First-principles data

Task: estimate the transition-state theory on rev-vdW-DF2//r2SCAN+rVV10 result for the reaction GaCH3(g) + H* → GaH(CH3)* (insertion in a surface bond) at a surface In atom on hydrogen-covered InN(0001) (H on 3 of every 4 surface atoms, 1.30 nm² slab cell) (remark: not checked against measurements).
Answer: common logarithm of the rate constant in s⁻¹ for the adsorbed reactant to cross the barrier at 400 °C 6.4, common logarithm of the rate constant in s⁻¹ for the adsorbed reactant to cross the barrier at 550 °C 7.6 and common logarithm of the rate constant in s⁻¹ for the adsorbed reactant to cross the barrier at 700 °C 8.4

Task: estimate the transition-state theory on rev-vdW-DF2//r2SCAN+rVV10 result for the reaction O-HfCl3* + tBuOH → O-HfCl2(OtBu)* + HCl (co-reactant's ligand exchange; following O-H* + HfCl4 → O-HfCl3* + HCl; the grafted Hf is bonded to one O and one OH of the surface) on SiO2(101) surface (α-cristobalite) bearing 4.9 OH/nm² as single silanols (surface cell area 1.63 nm²) (remark: r2SCAN+rVV10 missed its lab check on barriers; the products lie above the transition state).
Answer: common logarithm of the rate constant in s⁻¹ for the adsorbed reactant to cross the barrier at 100 °C 3.3, common logarithm of the rate constant in s⁻¹ for the adsorbed reactant to cross the barrier at 200 °C 5.2, common logarithm of the rate constant in s⁻¹ for the adsorbed reactant to cross the barrier at 300 °C 6.5 and common logarithm of the rate constant in s⁻¹ for the adsorbed reactant to cross the barrier at 400 °C 7.3

Task: estimate the transition-state theory on rev-vdW-DF2//r2SCAN+rVV10 result for the etch step (*N)2(*NH)Si(NH2) + HF(g) + HF(g) → (*N)(*NH)SiF(NH2) + *NH + HF(g) (HF breaking the Si-N back bond (to *N), with a second HF as the proton's relay) on amorphous Si3N4 with 4.3 NH2 and 4.3 NH per nm² (at the Si that starts bonded to N at 1.71, N at 1.71, N at 1.81 and N at 1.85 Å, whose 1.81 Å bond breaks, 1.16 nm² cell) (remark: r2SCAN+rVV10 missed its lab check on barriers; a higher saddle may lie on the way; a lower adsorbed state, with the proton already passed, may exist; a proton is already shared or passed in the adsorbed state; its edge-sharing tetrahedra may be unusually reactive; one patch of a glass that a learned potential made; one site of one small amorphous model; the surface is metastable, as it has a lower form).
Answer: log10 of the rate constant in s⁻¹ for passage from the adsorbed state through the TS at 25 °C -14.7, log10 of the rate constant in s⁻¹ for passage from the adsorbed state through the TS at 250 °C -3.0 and log10 of the rate constant in s⁻¹ for passage from the adsorbed state through the TS at 600 °C 3.2

Q: What does transition-state theory on rev-vdW-DF2//r2SCAN+rVV10 give for the reaction O-H* + O-WF5* → (O)2WF4* + HF (later ligand exchange; following O-H* + WF6 → O-WF5* + HF; the grafted W is bonded to one O and one OH of the surface) on amorphous InGaZnO4 with 6.9 OH per nm² (1.16 nm² cell) (remark: r2SCAN+rVV10 missed its lab check on barriers; one patch of a glass that a learned potential made)?
A: The log10 of the rate constant in s⁻¹ at 100 °C is 3.4, the log10 of the rate constant in s⁻¹ at 200 °C is 5.4, the log10 of the rate constant in s⁻¹ at 300 °C is 6.7 and the log10 of the rate constant in s⁻¹ at 400 °C is 7.7.

Task: estimate the transition-state theory on HSE06-D3(BJ)//r2SCAN+rVV10 with a CCSD(T) cluster correction result for the reaction GeH4(g) → GeH3* + H* (dissociative adsorption) at the two atoms of one dimer (bare Si and bare Si) on Si(001)-(2×1):Br surface, apart from the reacting sites (surface cell area 2.36 nm²) (remark: r2SCAN+rVV10 missed its lab check on barriers).
Answer: common logarithm of the rate constant in s⁻¹ for the adsorbed reactant to cross the barrier at 800 °C 10.8 and common logarithm of the rate constant in s⁻¹ for the adsorbed reactant to cross the barrier at 1000 °C 11.1

Q: What does transition-state theory on HSE06-D3(BJ)//r2SCAN+rVV10 give for the reaction CH3* + H* → CH4(g) (recombinative desorption) at the two atoms of one dimer (Si-CH3 and Ge-H) on Si(001)-(2×1):H surface, apart from the reacting sites (surface cell area 2.36 nm²) (remark: r2SCAN+rVV10 missed its lab check on barriers; a higher saddle may lie on the way; other bonds change too; the surface rearranged as it relaxed)?
A: The log10 of the rate constant in s⁻¹ at 400 °C is -5.4, the log10 of the rate constant in s⁻¹ at 600 °C is -1.1, the log10 of the rate constant in s⁻¹ at 800 °C is 1.7 and the log10 of the rate constant in s⁻¹ at 1000 °C is 3.6.

Task: estimate the transition-state theory on r2SCAN+rVV10 result for the reaction Si2H6(g) → SiH3* + SiH3* (dissociative adsorption; SiH3 goes to the P atom and SiH3 to the Si atom) at the two atoms of one dimer (bare Si and bare P) on otherwise H-covered Si(001)-2×1 (2.36 nm² cell) (remark: this method missed its lab check on barriers).
Answer: common logarithm of the rate constant in s⁻¹ for the adsorbed reactant to cross the barrier at 800 °C 10.3 and common logarithm of the rate constant in s⁻¹ for the adsorbed reactant to cross the barrier at 1000 °C 10.7

Q: What does transition-state theory on rev-vdW-DF2//r2SCAN+rVV10 give for the etch step *AgF + *F → AgF2(g) (the Ag is an adatom, and takes F from the terrace) on (111) surface of silver carrying 3.5 F per nm² on the terrace (surface unit cell of 1.15 nm²) (remark: not checked against measurements; a lower path may exist; the products lie above the transition state)?
A: The log10 of the rate constant for crossing the barrier (in s⁻¹) at 25 °C is 10.7, the log10 of the rate constant for crossing the barrier (in s⁻¹) at 250 °C is 11.5 and the log10 of the rate constant for crossing the barrier (in s⁻¹) at 600 °C is 11.9.

Q: What does transition-state theory on r2SCAN+rVV10 give for the etch step *RuOF + *F → RuOF2(g) (the Ru is an adatom, and takes F from the terrace) on (0001) surface of ruthenium carrying 1.0 F per nm² on the terrace (surface unit cell of 1.01 nm²) (remark: not checked against measurements; the products lie above the transition state)?
A: The log10 of the rate constant for crossing the barrier (in s⁻¹) at 25 °C is 5.2, the log10 of the rate constant for crossing the barrier (in s⁻¹) at 250 °C is 8.3 and the log10 of the rate constant for crossing the barrier (in s⁻¹) at 600 °C is 10.0.

Task: estimate the transition-state theory on RPBE//r2SCAN+rVV10 result for the reaction NH3(g) → NH2* + H* (dissociative adsorption; NH2 goes to the Ga atom and H to the N atom) at two bonded surface atoms (bare Ga and bare N) on GaN(10-10) surface without adsorbates (surface cell area 1.32 nm²) (remark: r2SCAN+rVV10 missed its lab check on barriers).
Answer: common logarithm of the rate constant in s⁻¹ for the adsorbed reactant to cross the barrier at 700 °C 9.6, common logarithm of the rate constant in s⁻¹ for the adsorbed reactant to cross the barrier at 900 °C 10.3 and common logarithm of the rate constant in s⁻¹ for the adsorbed reactant to cross the barrier at 1100 °C 10.7

Task: estimate the transition-state theory on rev-vdW-DF2//r2SCAN+rVV10 result for the reaction C2H5* + H* → C2H6(g) (recombinative desorption) at the two atoms of one dimer (In-C2H5 and P-H) on otherwise adsorbate-free InP(001) in the 2×4 mixed-dimer structure (surface cell area 2.77 nm²) (remark: r2SCAN+rVV10 missed its lab check on barriers; a higher saddle may lie on the way; the surface rearranged as it relaxed).
Answer: log10 of the rate constant in s⁻¹ at 400 °C 2.1, log10 of the rate constant in s⁻¹ at 550 °C 4.0 and log10 of the rate constant in s⁻¹ at 700 °C 5.4

Q: What does transition-state theory on r2SCAN+rVV10 give for the reaction H* + H* → H2(g) (recombinative desorption) at neighbouring atoms of two dimers in one row (Si-H and Si-H) on H/Si(001)-(2×1) with one Ga atom at the nearest like surface site not directly bonded to the active site (no H on Ga, 2.36 nm² surface cell) (remark: this method missed its lab check on barriers)?
A: The log10 of the rate constant in s⁻¹ at 400 °C is -2.9, the log10 of the rate constant in s⁻¹ at 600 °C is 1.0, the log10 of the rate constant in s⁻¹ at 800 °C is 3.5 and the log10 of the rate constant in s⁻¹ at 1000 °C is 5.2.